| crystal | system | functional | remark | result |
|---|---|---|---|---|
| WCl5 adsorbed on α-cristobalite SiO2(101) with a mixed termination of 2.4 trimethylsiloxy and 2.4 OH nm⁻² | 0.61 intact molecules per nm² | rev-vdW-DF2//r2SCAN+rVV10 | not checked against measurements; distant slab atoms move, so it may depend on the cell's size; one of several forms of this termination | adsorbate binding energy E_b (more negative = stronger binding) -0.64 eV |
| MeOH adsorbed on Si(111), with one H on each top Si atom | 0.87 intact molecules per nm² | RPA@PBEsol//r2SCAN+rVV10 | not checked against measurements | adsorbate binding energy E_b (more negative = stronger binding) -0.12 eV |
| 1,3-dimethylimidazol-2-ylidene adsorbed on amorphous Si3N4 with 4.3 NH2 and 4.3 NH per nm² | 0.86 intact molecules per nm² | RPBE-D3//r2SCAN+rVV10 | not checked against measurements; one small patch, and a learned potential made the glass; the surface is metastable, as it has a lower form | adsorbate binding energy E_b (more negative = stronger binding) -0.89 eV |
| W(CO)6 on chlorinated rutile TiO2(110) (2.6 terminal Cl and 2.6 bridging Cl per nm²) | 0.87 intact molecules per nm² | rev-vdW-DF2//r2SCAN+rVV10 | not checked against measurements; depends on the slab's thickness | adsorbate binding energy E_b (more negative = stronger binding) -0.69 eV |
| Hf(NEtMe)4 adsorbed on hydroxylated bixbyite Y2O3(111), with 3.1 bridging OH per nm² | coverage 0.52 per nm², intact | ωB97M-V//r2SCAN+rVV10 | not checked against measurements; at best metastable, as a reacted form is lower in r2SCAN+rVV10; a bond of the surface opens | adsorbate binding energy E_b (more negative = stronger binding) -2.37 eV |
| Si2H6 adsorbate on monoclinic HfO2(001) bearing 7.6 bridging F per nm² from fluorination | 0.95 intact molecules per nm² | r2SCAN+rVV10 | not checked against measurements; one of several forms of this termination; the surface is metastable, as it has a lower form | adsorbate binding energy E_b (more negative = stronger binding) -0.60 eV |
| Mn(EtCp)2 adsorbed on hydroxylated α-Al2O3(0001), with 15.3 bridging OH per nm² | 0.73 intact molecules per nm² | HSE06-D3//r2SCAN+rVV10 | not checked against measurements | adsorbate binding energy E_b (more negative = stronger binding) -1.12 eV |
| AlEt3 adsorbed on amorphous InGaZnO4 with 6.9 OH per nm² | 0.86 intact molecules per nm² | r2SCAN+rVV10 | not checked against measurements; one small patch, and a learned potential made the glass; counts from the monomer, though the vapour can be largely dimers; the surface is metastable, as it has a lower form; at best metastable, as a reacted form is lower in r2SCAN+rVV10 | adsorbate binding energy E_b (more negative = stronger binding) -2.09 eV |
| EtSH adsorbed on bare CoSi2(111), ending in a Si-Co-Si trilayer | coverage 0.91 per nm², intact | r2SCAN+rVV10 | not checked against measurements | adsorbate binding energy E_b (more negative = stronger binding) -1.19 eV |
| TaCl5* on Al-terminated Al3Ta(110) | - | rev-vdW-DF2 | this method missed its lab check | adsorption energy ΔE_ads (exothermic negative) -2.30 eV; formation energy referenced to solid Ta and gas-phase HCl and H2 -6.26 eV |
| HfCp(NMe2)3 adsorbed on diamond(100)-(2×1), with one H on each dimer atom | 0.99 intact molecules per nm² | rev-vdW-DF2//r2SCAN+rVV10 | not checked against measurements | adsorbate binding energy E_b (more negative = stronger binding) -0.64 eV |
| clean TiC(100) with adsorbed NH3 | 0.82 intact molecules per nm² | RPBE | the same calculation in r2SCAN+rVV10 missed its lab check | adsorbate binding energy E_b (more negative = stronger binding) -0.45 eV |
| ZrCl4 adsorbed on hydroxylated bixbyite In2O3(111), with 3.4 bridging OH per nm² | coverage 0.56 per nm², intact | RPBE-D3//r2SCAN+rVV10 | not checked against measurements; at best metastable, as a reacted form is lower in r2SCAN+rVV10; a bond of the surface opens | adsorbate binding energy E_b (more negative = stronger binding) -2.07 eV |
| SiF2I2 on Ni/Si-terminated NiSi(111) | - | optB88-vdW//rev-vdW-DF2 | the same calculation in rev-vdW-DF2 missed its lab check | adsorption energy ΔE_ads (exothermic negative) -0.66 eV; formation energy referenced to gas-phase HF, SiH4, HI and H2 -4.56 eV |
| SiCl4 on the unpassivated (10-10) face of wurtzite ZnO | 0.75 intact molecules per nm² | rev-vdW-DF2//r2SCAN+rVV10 | not checked against measurements; at best metastable, as a reacted form is lower in r2SCAN+rVV10 | adsorbate binding energy E_b (more negative = stronger binding) -0.54 eV |
| WF6 adsorbed on fluorinated rutile SnO2(110), with 4.7 terminal F and 4.7 bridging F per nm² | coverage 0.78 per nm², intact | RPBE-D3//r2SCAN+rVV10 | not checked against measurements; depends on the slab's thickness | adsorbate binding energy E_b (more negative = stronger binding) -0.28 eV |